Computed values

YGaAl2N4 in P3m1 by DFT (PBE) -> volume per atom 12.7 Å^3/atom